Calculated properties

With PBEsol+D3(BJ), we obtain for cubic RbCdF3 a median optical transition energy of 13.27 eV. Calculations on C6H12N2S4 in P-1, No. 2 with r2SCAN+rVV10 yield a median optical transition energy of 4.438 eV. With SevenNet-l3i5 (machine-learned potential), we obtain for BeCd4Se3Te2 in Imm2 (remark: without LO-TO splitting) a highest-frequency Γ mode without LO–TO splitting of 414 1/cm. With TPSS, we obtain for Sn2S3Se in C2/m, No. 12 (remark: doubtful: it includes the strain energy of another functional's geometry) an energy relative to the ordered Cm structure of -2.356 meV/atom.